Formula	Space group	Method	ΔE_COOH* (BEEF-vdW) [eV]	COOH adsorption energy minus HCOO adsorption energy using the BEEF-vdW functional [eV]	ΔE_HCOO* (BEEF-vdW) [eV]
rhombohedral AgGeAsS(0001)	R3m	BEEF-vdW, on RPBE's structures	-0.05	0.27	-0.31
L10-ordered FeAu(101)	-	BEEF-vdW, on RPBE's structures	-0.62	1.01	-1.64